Calculations on a surface Ga atom (bonded to H and 3 O; 1.9 Å below the adsorbate-free surface's top heavy atom) beside reacted trisilylamine (split into H8NSi3 (on O and Zn) and H (on Ga)) on clean amorphous InGaZnO₄ surface (coverage 0.86 per nm²) with r²SCAN on r²SCAN+rVV10 geometries (remark: one small patch, and a learned potential made the glass; other products may be lower) yield a ground-state Bader charge of Ga of 1.59 e and a Ga Bader charge (core-hole state, incl. hole charge) of 1.97 e. With r2SCAN meta-GGA, we obtain for the P_N–Fᵢ center in gallium mononitride (charge +3) a QTAIM charge of a single Ga atom 2.1 Å away from the defect centre of 1.64 e, a QTAIM charge of a single Ga atom 2.2 Å away from the defect centre of 1.63 e, a QTAIM charge of a single N atom 2.2 Å away from the defect centre of -1.73 e, a QTAIM charge of a single Ga atom 2.3 Å away from the defect centre of 1.27 e, a QTAIM charge of a single Ga atom 2.9 Å away from the defect centre of 1.66 e and a QTAIM charge of a single N atom 2.9 Å away from the defect centre of -1.81 e. With r2SCAN meta-GGA, we obtain for the Ge_Ga–Oᵢ center in beta-gallia (space group C2/m) (charge +1, on the Ga site with 6 O at 1.94 to 2.08 Å and the O site with 3 Ga at 1.84 to 1.94 Å) a QTAIM charge of a single Ga atom 3.6 Å away from the defect centre of 2.00 e. Calculations on a surface Ga atom (bonded to 3 As, and to O of the adsorbate; 0.5 Å below the adsorbate-free surface's top heavy atom) beside intact adsorbed EtOH on clean (110) surface of GaAs (coverage 0.74 per nm²) with r²SCAN on r²SCAN+rVV10 geometries yield a ground-state Bader charge of Ga of 0.85 e and a Ga Bader charge (core-hole state, incl. hole charge) of 0.82 e.